Computed values

Task: estimate the DFT-HSE06 result for a (100) slab of Ca<sub>5</sub>Sr<sub>4</sub>Ba<sub>4</sub> (space group I4/m, no. 87) (22.2 Å thick layer).
Answer: calculated band gap E<sub>g</sub> 0.00 eV

Task: estimate the WC result for Co<sub>2</sub>Zr<sub>2</sub>HfSc<sub>2</sub> (space group P1, no. 1).
Answer: density of states N(E) averaged over approximately E<sub>F</sub> ± 0.4 eV 1.157 states/eV per atom

Q: What does DFT-r2SCAN give for Sc<sub>5</sub>Ge<sub>3</sub> (space group P6<sub>3</sub>/mcm, no. 193)?
A: The density of states N(E) averaged over approximately E<sub>F</sub> ± 0.4 eV is 0.577 states/eV per atom.

Q: What does DFT-PBEsol give for a neutral Sr-site vacancy (VSr) (next to 4 Ge, 4 Mg and 1 Si) in ordered SrMgSi<sub>0.5</sub>Ge<sub>0.5</sub> (space group P4mm, no. 99) (vs. pure elements, 24 atoms/cell)?
A: The formation energy is 2.57 eV.

Q: What does r2SCAN+D3(BJ) give for a (100) slab of MoTa<sub>4</sub> (space group I4/m, no. 87) (7.3 Å thick layer)?
A: The calculated band gap E<sub>g</sub> is 0.00 eV.

Task: estimate the DFT-PBEsol result for a (010) slab of AlAuPr (space group Pnma, no. 62) (4.5 Å thick layer).
Answer: net spin moment 0.90 μB per atom

Q: What does HSE12s give for a (101) slab of Zn<sub>2</sub>RuSc<sub>2</sub> (space group I4/mmm, no. 139) (12.6 Å thick layer) (remark: doubtful: it includes the strain energy of another functional's geometry)?
A: The specific surface energy is 1.84 J/m².

Task: estimate the DFT-PBEsol result for a (001) slab of gadolinium scandate (space group P2<sub>1</sub>/m, no. 11) (12.0 Å thick layer).
Answer: average nearest-neighbour interatomic distance 2.078 Å, separation of the film's two opposite outermost atomic planes 10.23 Å and minimum nearest-neighbour distance 1.974 Å